wurtzite GaN (P6_3mc), zinc on the gallium site neighboring zinc on the gallium site, charge state -1, total spin 1/2, point group approx. Cs / HSE / total gallium spin population: -0.01 electrons / total nitrogen spin population: 0.94 electrons / total zinc spin population: 0.07 electrons